{"compound": "ordered Ga0.5Al0.5Sb", "space_group": "R3m", "system": "temperature: 300, mass of: Sb, mass: 74.9", "method": "Boltzmann equation in r2SCAN, with Sb's mass set to 74.9", "κl,avg (300 K, BTE, r2SCAN, mass of one element modified) [W/(m K)]": 31.82, "maximum directional κL at 300 K from the r2SCAN phonon Boltzmann transport equation with one element's mass modified [W/(m K)]": 33.86, "smallest principal component of the lattice thermal conductivity tensor at 300 K from the Boltzmann transport equation with r²SCAN and a modified mass for one element [W/(m K)]": 27.74, "κL,max/κL,min at 300 K (r²SCAN, BTE, mass of one element modified)": 1.22, "isotopically pure average lattice thermal conductivity at 300 K (r2SCAN, BTE, one element's mass changed) [W/(m K)]": 32.52, "mean relative phonon linewidth at 300 K (BTE, r2SCAN, one element's mass changed) [%]": 0.42}
{"compound": "Pd8Se", "space_group": "I4/mmm", "method": "r2SCAN+rVV10", "mean atomic volume [Å³/atom]": 14.9}
{"compound": "Li2ErCuBr6", "space_group": "C2", "method": "DFT-PBEsol", "shear modulus of elasticity [GPa]": 6, "Young's modulus (Y) [GPa]": 16}
{"compound": "Al17O21N3", "space_group": "P1", "method": "DFT-HSE06", "magnetization M [μ_B/atom]": 0.00}
{"compound": "AgCd2AlS4", "space_group": "Cm", "system": "(31-3) surface", "method": "DFT-r2SCAN", "surface energy σ [J/m2]": 0.44}
{"compound": "Gd3Pt", "space_group": "Pnma", "method": "DFT-r2SCAN", "magnetization M [μ_B/atom]": 5.94}
{"compound": "Ti3VC4", "space_group": "R-3m", "system": "spin-orbit: if heavy", "method": "linear response in r2SCAN", "electron-phonon coupling strength": 0.49}
{"compound": "Sr3LaNb3O12", "space_group": "R3", "method": "r2SCAN+rVV10", "maximum M2 (longitudinal acoustic mode) [10⁻¹⁵ s³/kg]": 1.58, "max. Brillouin FOM (n⁷p²/ρv) [10⁻⁹ m² s/kg]": 106, "pressure derivative of the average refractive index (dn/dP) [10⁻³ per GPa]": 2.89, "stress-optical constant C_max [per TPa]": 4.28}
{"compound": "CdI2-type ZrSe2", "method": "r2SCAN+D4", "κ_lat along the highest-conductivity axis (T = 300 K, r2SCAN+rVV10) [W/(m K)]": 10.7}
{"compound": "β-LiGaO2", "method": "r2SCAN+rVV10", "heat of formation [eV atom⁻¹]": -2.25}
{"compound": "LaScPt2Ge2", "space_group": "P-3m1", "method": "DFT-r2SCAN", "mean atomic volume [Å³/atom]": 20.0}
{"compound": "(001)-oriented Sc3Se2S2 surface", "space_group": "C2/m", "method": "r2SCAN+rVV10", "electron work function [eV]": 4.32}